HSE06 ΔSCF on r²SCAN geometries gives a Zn atom (neighbours O at 1.97, 2.00 and 2.03 Å; H at 1.64 Å; nearest metal Zn at 2.97 Å; 1.64 Å from the defect) at interstitial H (charge -1; as H on metal; nearest metals Zn at 1.6 Å, Zn at 1.8 Å, Zn at 2.9 Å, In at 2.9 Å and In at 3.1 Å) in amorphous In-Zn oxide (In:Zn = 2:1) (remark: not checked against measurements; a learned potential made the glass; usually not the lowest form at this charge; without the cell's charged background, about 0.2 eV higher per unit of positive charge) a core-level Zn 2p binding-energy shift (relative to its element's mean in the defect-free film) of 0.36 eV.
HSE06 ΔSCF on r²SCAN geometries gives a Zn atom (neighbours O at 1.95, 1.96 and 2.04 Å; H at 1.68 Å; nearest metal Zn at 2.97 Å; 1.68 Å from the defect) at an O vacancy holding two H (charge +2; as one H on metal and a hydroxyl; the missing O was bonded to 2 In and 2 Zn; nearest metals Zn at 1.8 Å, In at 2.4 Å, In at 2.4 Å, Zn at 2.8 Å and Zn at 3.6 Å) in amorphous oxide of In and Zn in the atomic ratio 1:5 (remark: not checked against measurements; a learned potential made the glass; without the cell's charged background, about 0.2 eV higher per unit of positive charge) a core-level Zn 2p binding-energy shift (relative to its element's mean in the defect-free film) of 0.12 eV.
HSE06 ΔSCF on r²SCAN geometries gives a Zn atom (neighbours O at 1.89, 2.02, 2.03 and 2.05 Å; nearest metal In at 2.77 Å; 1.33 Å from the defect) at an O vacancy (charge +2; the missing O was bonded to 3 In and 1 Zn; nearest metals Zn at 1.3 Å, In at 2.3 Å, In at 2.4 Å, In at 2.9 Å and Zn at 3.2 Å) in amorphous oxide of In and Zn in the atomic ratio 5:1 (remark: not checked against measurements; a learned potential made the glass; includes a lasting rearrangement of the glass; without the cell's charged background, about 0.2 eV higher per unit of positive charge) a core-level Zn 2p binding-energy shift (relative to its element's mean in the defect-free film) of 0.68 eV.
HSE06 ΔSCF on r²SCAN geometries gives a Zn atom (with a share of the trapped electrons; neighbours O at 1.98, 1.98 and 2.00 Å; nearest metal In at 2.82 Å; 3.89 Å from the defect) at interstitial H (charge -1; as a hydroxyl; nearest metals Zn at 2.4 Å, Zn at 2.7 Å, Zn at 2.7 Å, In at 2.8 Å and In at 2.9 Å) in amorphous In-Zn oxide (In:Zn = 1:3) (remark: not checked against measurements; a learned potential made the glass; it may ionize in a larger cell; metals trap two of the electrons, and in HSE06 such forms are almost never as stable as charge +1; includes a lasting rearrangement of the glass; without the cell's charged background, about 0.2 eV higher per unit of positive charge) a core-level Zn 2p binding-energy shift (relative to its element's mean in the defect-free film) of -0.33 eV.
r²SCAN ΔSCF gives a Zn atom (neighbours O at 1.96, 2.02, 2.02 and 2.07 Å; nearest metal Zn at 3.17 Å; 2.24 Å from the defect) at interstitial H (charge +1; as a hydroxyl; nearest metals Zn at 2.2 Å, Zn at 2.5 Å, In at 2.6 Å, In at 2.6 Å and In at 2.8 Å) in amorphous oxide of In and Zn in the atomic ratio 1:2 (remark: not checked against measurements; a learned potential made the glass; without the cell's charged background, about 0.2 eV higher per unit of positive charge) a core-level Zn 2p binding-energy shift (relative to its element's mean in the defect-free film) of 0.22 eV.
LAK ΔSCF on r²SCAN geometries gives a Zn atom (neighbours O at 1.92, 1.93, 2.02 and 2.03 Å; nearest metal Zn at 2.74 Å; 2.27 Å from the defect) at interstitial H (charge +1; as a hydroxyl; nearest metals Zn at 2.3 Å, In at 2.4 Å, In at 2.6 Å, In at 2.7 Å and In at 3.5 Å) in In-Ga-Zn oxide (amorphous, 3:2:1 metal atomic ratio) (remark: not checked against measurements; a learned potential made the glass; without the cell's charged background, about 0.2 eV higher per unit of positive charge) a core-level Zn 2p binding-energy shift (relative to its element's mean in the defect-free film) of 0.15 eV.
PBEsol ΔSCF on r²SCAN geometries gives the Se vacancy (V_Se) in ZnSe (charge 0, atom: Zn with 3 Se at 2.52 to 2.60 Å and 2 Zn at 2.92 to 2.93 Å, 1.9 Å from the defect) (remark: such values missed their lab check, which had only other elements) a core-level Zn 2p binding-energy shift (relative to the perfect crystal) of -0.02 eV.
HSE06 ΔSCF gives a Zn atom (bonded to 3 O at 1.86 to 1.91 Å; 2.9 Å from the defect's centre; 5.9 Å into the amorphous InGaZn4O7 from the interface) at an O vacancy (charge +2; 5.5 Å into the amorphous InGaZn4O7 from the interface) in a stack of all-amorphous HfO2-on-InGaZn4O7 stack (remark: atoms' shifts narrowly missed their lab check; one small model of the interface; includes a wider rearrangement of the stack) a core-level Zn 2p binding-energy shift (relative to the mean line inside the amorphous InGaZn4O7 without the defect) of 1.18 eV.
r²SCAN ΔSCF predicts that a Zn atom (neighbours O at 1.90, 1.95, 2.04 and 2.09 Å; nearest metal Zn at 2.98 Å) in In-Ga-Zn oxide (amorphous, 1:1:4 metal atomic ratio) (quenched structure 6, no defects) (remark: not checked against measurements; a learned potential made the glass) has a core-level Zn 2p binding-energy shift (relative to its element's mean in the defect-free film) of 0.11 eV.